formula & space group & experiment & theory & result \\
\hline
Ti3AlC4 & No. 221 & - & r2SCAN & electron phonon coupling lambda 0.42; three lowest branches share of lambda 16 %; superconducting temperature 1.1 K; superconducting temperature anisotropic 1.1 K; superconducting temperature by McMillan's formula 1.2 K; superconducting temperature by Allen and Dynes formula 1.2 K \\
Mn7Pd9 & No. 139 & - & PBEsol & electron phonon coupling lambda (carriers by spin, minority) 0.059; transport electron phonon coupling (carriers by spin, minority) 0.066 \\
BaRuIrGe2 & I-4m2 & - & r2SCAN & electron phonon coupling lambda 0.26; three lowest branches share of lambda 42 %; superconducting temperature 0.00 K; superconducting temperature anisotropic 0.00 K; Sommerfeld coefficient with phonon enhancement 5.4 mJ/(K² mol of formula units); states of both spins at Fermi level 0.36 per eV per atom \\
Nb6AlTe & No. 200 & - & PBEsol + SOC & electron phonon coupling lambda 1.36; three lowest branches share of lambda 15 %; superconducting temperature 22 K; superconducting temperature anisotropic 23 K; superconducting temperature by McMillan's formula 21 K; superconducting temperature by Allen and Dynes formula 22 K \\
Pt2Te3 & No. 166 & - & r2SCAN & electron phonon coupling lambda 0.26; three lowest branches share of lambda 26 %; superconducting temperature 0.00 K; superconducting temperature anisotropic 0.00 K; Sommerfeld coefficient with phonon enhancement 4.1 mJ/(K² mol of formula units); states of both spins at Fermi level 0.27 per eV per atom \\
Ca3Pd7Zn2 & R-3m & - & r2SCAN & electron phonon coupling lambda 0.17; three lowest branches share of lambda 19 %; superconducting temperature 0.00 K; superconducting temperature anisotropic 0.00 K; Sommerfeld coefficient with phonon enhancement 11 mJ/(K² mol of formula units); states of both spins at Fermi level 0.33 per eV per atom \\
Sc2MgIr4Ga & No. 123 & - & PBEsol + SOC & electron phonon coupling lambda 0.15; three lowest branches share of lambda 26 %; superconducting temperature 0.00 K; superconducting temperature anisotropic 0.00 K; Sommerfeld coefficient with phonon enhancement 6.8 mJ/(K² mol of formula units); states of both spins at Fermi level 0.31 per eV per atom \\
GaTi4N3 & No. 194 & - & r2SCAN & electron phonon coupling lambda 0.13; three lowest branches share of lambda 6 %; superconducting temperature 0.00 K; superconducting temperature anisotropic 0.00 K; Sommerfeld coefficient with phonon enhancement 3.0 mJ/(K² mol of formula units); states of both spins at Fermi level 0.14 per eV per atom \\
WNiP & No. 189 & - & PBEsol + SOC & electron phonon coupling lambda 0.76; three lowest branches share of lambda 22 %; superconducting temperature 7.1 K; superconducting temperature anisotropic 7.9 K; superconducting temperature by McMillan's formula 7.8 K; superconducting temperature by Allen and Dynes formula 8.1 K \\
BaSr2Ga2Ge2 & No. 71 & - & r2SCAN & electron phonon coupling lambda 0.42; three lowest branches share of lambda 41 %; superconducting temperature 0.30 K; superconducting temperature anisotropic 0.41 K; superconducting temperature by McMillan's formula 0.34 K; superconducting temperature by Allen and Dynes formula 0.34 K \\
Pd3S & No. 63 & - & r2SCAN & electron phonon coupling lambda 0.20; three lowest branches share of lambda 28 %; superconducting temperature 0.00 K; superconducting temperature anisotropic 0.00 K; Sommerfeld coefficient with phonon enhancement 2.5 mJ/(K² mol of formula units); states of both spins at Fermi level 0.22 per eV per atom \\
BaPdAs & No. 187 & - & r2SCAN & electron phonon coupling lambda 0.49; three lowest branches share of lambda 50 %; superconducting temperature 0.74 K; superconducting temperature anisotropic 0.79 K; superconducting temperature by McMillan's formula 0.83 K; superconducting temperature by Allen and Dynes formula 0.85 K \\
Ni8Ir & No. 139 & - & PBEsol & electron phonon coupling lambda (carriers by spin, minority) 0.37; transport electron phonon coupling (carriers by spin, minority) 0.39 \\
LaNi2In2 & C2/m & - & r2SCAN & electron phonon coupling lambda 0.35; three lowest branches share of lambda 32 %; superconducting temperature 0.00 K; superconducting temperature anisotropic 0.10 K; Sommerfeld coefficient with phonon enhancement 8.7 mJ/(K² mol of formula units); states of both spins at Fermi level 0.55 per eV per atom \\
pyrite-type palladium diarsenide & - & - & r2SCAN & electron phonon coupling lambda 0.10; three lowest branches share of lambda 16 %; superconducting temperature 0.00 K; superconducting temperature anisotropic 0.00 K; Sommerfeld coefficient with phonon enhancement 1.1 mJ/(K² mol of formula units); states of both spins at Fermi level 0.15 per eV per atom \\
LaNi2Ga5 & Immm & - & r2SCAN & electron phonon coupling lambda 0.35; three lowest branches share of lambda 27 %; superconducting temperature 0.00 K; superconducting temperature anisotropic 0.00 K; Sommerfeld coefficient with phonon enhancement 8.0 mJ/(K² mol of formula units); states of both spins at Fermi level 0.31 per eV per atom \\
Pr3NiGa10 & No. 47 & - & r2SCAN & electron phonon coupling lambda 0.39; three lowest branches share of lambda 33 %; superconducting temperature without 4f moments 0.15 K; superconducting temperature anisotropic without 4f moments 0.20 K; superconducting temperature by McMillan's formula without 4f moments 0.18 K; superconducting temperature by Allen and Dynes formula without 4f moments 0.18 K \\
ε-hafnium(II) hydride & No. 139 & - & r2SCAN & electron phonon coupling lambda 0.23; three lowest branches share of lambda 83 %; superconducting temperature 0.00 K; superconducting temperature anisotropic 0.00 K; Sommerfeld coefficient with phonon enhancement 1.3 mJ/(K² mol of formula units); states of both spins at Fermi level 0.15 per eV per atom \\
Y3Pd4 & R-3 & - & r2SCAN & electron phonon coupling lambda 0.23; three lowest branches share of lambda 25 %; superconducting temperature 0.00 K; superconducting temperature anisotropic 0.00 K; Sommerfeld coefficient with phonon enhancement 7.5 mJ/(K² mol of formula units); states of both spins at Fermi level 0.37 per eV per atom \\
Mo6AlGe & Pm-3 & - & r2SCAN & electron phonon coupling lambda 0.48; three lowest branches share of lambda 12 %; superconducting temperature 1.4 K; superconducting temperature anisotropic 1.7 K; superconducting temperature by McMillan's formula 1.6 K; superconducting temperature by Allen and Dynes formula 1.6 K \\
TaRu3 & No. 221 & - & r2SCAN & electron phonon coupling lambda 0.76; three lowest branches share of lambda 32 %; superconducting temperature 6.2 K; superconducting temperature anisotropic 6.7 K; superconducting temperature by McMillan's formula 6.5 K; superconducting temperature by Allen and Dynes formula 6.7 K \\
ThNiSi & No. 109 & - & r2SCAN & electron phonon coupling lambda 0.61; three lowest branches share of lambda 26 %; superconducting temperature 2.3 K; superconducting temperature anisotropic 2.3 K; superconducting temperature by McMillan's formula 2.6 K; superconducting temperature by Allen and Dynes formula 2.7 K \\
Y2Pt2In & No. 127 & - & r2SCAN & electron phonon coupling lambda 0.56; three lowest branches share of lambda 22 %; superconducting temperature 1.1 K; superconducting temperature anisotropic 1.3 K; superconducting temperature by McMillan's formula 1.3 K; superconducting temperature by Allen and Dynes formula 1.3 K \\
ErCuSb2 & P4/nmm & - & r2SCAN & electron phonon coupling lambda 0.42; three lowest branches share of lambda 30 %; superconducting temperature without 4f moments 0.23 K; superconducting temperature anisotropic without 4f moments 0.35 K; superconducting temperature by McMillan's formula without 4f moments 0.29 K; superconducting temperature by Allen and Dynes formula without 4f moments 0.29 K \\
NdPdP & No. 194 & - & r2SCAN & electron phonon coupling lambda 0.26; three lowest branches share of lambda 15 %; superconducting temperature without 4f moments 0.00 K; superconducting temperature anisotropic without 4f moments 0.00 K; Sommerfeld coefficient with phonon enhancement 2.6 mJ/(K² mol of formula units); states of both spins at Fermi level 0.29 per eV per atom \\
Lu4PdGa12 & No. 229 & - & r2SCAN & electron phonon coupling lambda 0.28; three lowest branches share of lambda 17 %; superconducting temperature 0.00 K; superconducting temperature anisotropic 0.00 K; Sommerfeld coefficient with phonon enhancement 9.4 mJ/(K² mol of formula units); states of both spins at Fermi level 0.18 per eV per atom \\
beta1-NiZn & - & - & r2SCAN & electron phonon coupling lambda 0.13; three lowest branches share of lambda 72 %; superconducting temperature 0.00 K; superconducting temperature anisotropic 0.00 K; Sommerfeld coefficient with phonon enhancement 1.4 mJ/(K² mol of formula units); states of both spins at Fermi level 0.27 per eV per atom \\
ThAu2Al2 & P4/nmm & - & r2SCAN & electron phonon coupling lambda 0.33; three lowest branches share of lambda 22 %; superconducting temperature 0.00 K; superconducting temperature anisotropic 0.00 K; Sommerfeld coefficient with phonon enhancement 5.6 mJ/(K² mol of formula units); states of both spins at Fermi level 0.36 per eV per atom \\
LaRu2GeN & No. 63 & - & r2SCAN & electron phonon coupling lambda 0.39; three lowest branches share of lambda 16 %; superconducting temperature 0.33 K; superconducting temperature anisotropic 0.38 K; superconducting temperature by McMillan's formula 0.38 K; superconducting temperature by Allen and Dynes formula 0.39 K \\
Co2Pd2AsP & No. 99 & - & r2SCAN & electron phonon coupling lambda 0.16; three lowest branches share of lambda 34 %; superconducting temperature 0.00 K; superconducting temperature anisotropic 0.00 K; Sommerfeld coefficient with phonon enhancement 3.4 mJ/(K² mol of formula units); states of both spins at Fermi level 0.21 per eV per atom \\
AuGa2 & No. 225 & electron–phonon coupling constant 0.442 (fluorite, single crystal, by McMillan's formula, from measured Tc, assuming mu* = 0.1), superconducting temperature 1.12 K (C1) & PBEsol + SOC & electron phonon coupling lambda 0.51; three lowest branches share of lambda 55 %; superconducting temperature 0.69 K; superconducting temperature anisotropic 0.74 K; superconducting temperature by McMillan's formula 0.86 K; superconducting temperature by Allen and Dynes formula 0.88 K \\
Mg4IrCu & No. 97 & - & PBEsol + SOC & electron phonon coupling lambda 0.12; three lowest branches share of lambda 38 %; superconducting temperature 0.00 K; superconducting temperature anisotropic 0.00 K; Sommerfeld coefficient with phonon enhancement 3.1 mJ/(K² mol of formula units); states of both spins at Fermi level 0.20 per eV per atom \\